DFT results

According to GGA-PBEsol, trigonal ordered CdS0.5Se0.5 in P3m1, trigonal has a mh* (harmonic average over directions) of 0.246 m_0. According to LDA, WMoO6 in P4/mmm (at 3 GPa) has a volume of 13.2 Å^3/atom. At the r2SCAN+D3(BJ) level, rhombohedral AsI3 (arsenic triiodide) in R-3, rhombohedral (at 2 GPa) shows an a of 6.944 Å, a length of lattice vector c of 19.43 Å, a density of 5.595 g/cc, a mean NN distance of 2.778 Å, a shortest As–neighbor distance in the first coordination shell of 2.778 Å and a relative volume change of -12.35 %. Experiment gives AsI3 (R-3) at ambient pressure a = 7.193, c = 21.372 Å and a density of 4.69 g/cm³ (298 K). At the GGA-PBE level, tetragonal BaSrOSe in P4/mmm, tetragonal (at 2 GPa) shows a relative volume change of -3.811 %. According to GGA-PBEsol, zinc-blende GaN in F-43m has a total energy per atom referenced to the wurtzite (B4) structure of 5.84 meV atom⁻¹. According to PBE+D3, cubic LiMg2Zn in Fm-3m, cubic has a DOS within ~0.2 eV of EF of 0.256 states/eV per atom and an average band velocity magnitude at EF of 10.84 10⁵ m/s. At the PBE0@PBE level, GeSi2N4 in Cc shows a calculated min. direct gap of 5.821 eV. According to GFN1-xTB (tight binding), cubic ordered AlAs0.25P0.75 in P-43m, cubic has a Vickers hardness (empirical model) of 5.400 GPa, a longitudinal acoustic velocity (polycrystalline average) of 6.628 km s⁻¹, a S-wave velocity of the polycrystalline material of 3.659 km s⁻¹ and a θD from the mean sound velocity of 437.0 K. At the GGA-PBE level, monoclinic ordered In0.25Ga0.75N in Pm, monoclinic (+1% uniaxial strain parallel to [010]) shows a longest Ga–neighbour distance in the first coordination sphere of 2.023 Å and an avg. transverse strain εT of -0.241 %. At the r²SCAN level, tetragonal Hf2TiVN4 in P4mm, tetragonal (-3.6% uniaxial strain parallel to [100]) shows a length of lattice vector c of 8.826 Å, a density of 10.27 g/cc, a mean NN distance of 2.076 Å, a shortest Ti–neighbor distance in the first coordination shell of 1.985 Å, a longest Ti–neighbour distance in the first coordination sphere of 2.375 Å and an avg. transverse strain εT of 0.984 %. At the GGA-PBE level, MgCr4O8 in F-43m (+1% biaxial strain in the (001) plane) shows a magnetization M of 0.77 μ_B/atom. According to GGA-PBEsol, rhombohedral PbB2GeO6 in R-3, rhombohedral ((0001)-plane biaxial strain: -3%) has a volume of 10.8 Å^3/atom. According to r2SCAN+rVV10, monoclinic BiVTe4 in P2/m, monoclinic has a magnetization M of 0.19 μ_B/atom. At the GGA-PBEsol level, orthorhombic CsCNS in Pnma, orthorhombic ((001)-plane biaxial strain: -1%) shows a calculated energy gap of 4.18 eV. According to SevenNet-0 (machine-learned potential), orthorhombic ReFe3Ge8 in C222, orthorhombic (remark: doubtful: it relaxed to a cell whose proportions differ from the given one's by over 8%) has an E_f of -0.05 eV atom⁻¹. At the GGA-PBEsol level, trigonal ordered Ga0.5Al0.5N in P3m1, trigonal shows a θD from the mean sound velocity of 726.3 K. At the EAM (force field) level, rhombohedral TiTaW2Mo4 in R-3m, rhombohedral (+1% biaxial (0001) strain at constant perpendicular cell length) shows an E_strain of 5.615 meV atom⁻¹ and a ⟨σ∥⟩ (tension positive) of 5.453 GPa. At the MACE-MPA-0 (machine-learned potential) level, cubic ordered InAs0.75P0.25 in P-43m, cubic shows a Vickers hardness (empirical model) of 3.401 GPa, a longitudinal acoustic velocity (polycrystalline average) of 4.110 km s⁻¹, a S-wave velocity of the polycrystalline material of 2.093 km s⁻¹ and a θD from the mean sound velocity of 227.6 K. At the revPBE level, trigonal Al2Cu in P-3m1, trigonal shows a calculated energy gap of 0.00 eV. Experimentally, Al2Cu (Al2Cu type, I4/mcm) has a band gap of 0 eV (a metal, no gap). At the LDA level, A15 trichromium silicide (remark: without LO-TO splitting) shows a maximum zone-center phonon frequency (no LO-TO splitting) of 436 1/cm. At the HSE06@PBE level, rhombohedral ordered Ge1.5Si1.5N4 in R3, rhombohedral (-1.5% uniaxial strain parallel to [0001]) shows a calculated min. direct gap of 4.708 eV. According to PBE+U, CuCoFeF6 in P321 has an a of 9.059 Å and a length of lattice vector c of 4.616 Å. According to GGA-PBEsol, 6H-ZnSe in P63mc (+3% uniaxial strain along [1-100], other dimensions held) has a mean NN distance of 2.455 Å, a shortest Se–neighbor distance in the first coordination shell of 2.453 Å and a longest Se–neighbour distance in the first coordination sphere of 2.476 Å. At the MS2 level, MgCdW2O8 in P2 (+3.6% uniaxial strain along [001]) (remark: doubtful) shows a mh* (harmonic average over directions) of 1.827 m_0. According to r2SCAN+rVV10, trigonal InPO4 (indium phosphate) in P3121, trigonal (sheared by +1.5% between the [1-100] and [11-20] axes) has an electron band mass of 0.48 m_0. According to GGA-PBE, tetragonal ordered Hf0.75Zr0.25O2 in P-42m, tetragonal has an electron band mass of 0.91 m_0. At the vdW-DF-cx level, rhombohedral ordered RuGe0.75Sn0.25 in R3, rhombohedral ((0001)-plane biaxial strain: +1.6%) shows a volume of 15.5 Å^3/atom. At the PET-OMat-S (machine-learned potential) level, hexagonal VNbN2 in P63/mmc, hexagonal shows a stiffness matrix element C44 of 224.0 GPa, a ν_VRH of 0.212, a longitudinal acoustic velocity (polycrystalline average) of 9.279 km s⁻¹, a S-wave velocity of the polycrystalline material of 5.608 km s⁻¹ and a θD from the mean sound velocity of 860.5 K. According to GGA-PBE, tetragonal PbTi2SnO6 in P4/mmm, tetragonal (at 6 GPa) has a minimum optical phonon frequency ω_min at the Γ point (imaginary modes negative) of -165.4 1/cm. At the GGA-PBEsol level, wurtzite indium nitride in P63mc, hexagonal (-1% uniaxial strain parallel to [0001]) shows a minimum optical phonon frequency ω_min at the Γ point (imaginary modes negative) of 84.20 1/cm. At the GGA-PBE level, trigonal Pt2HgS3 in P-3m1, trigonal (lattice parameters set to Pt2HgSe3 values) shows a DOS within ~0.4 eV of EF of 0.221 states/eV per atom. According to HSE, a sheet of VS2 (+2% biaxial strain in its plane) has a magnetization M of 0.33 μ_B/atom.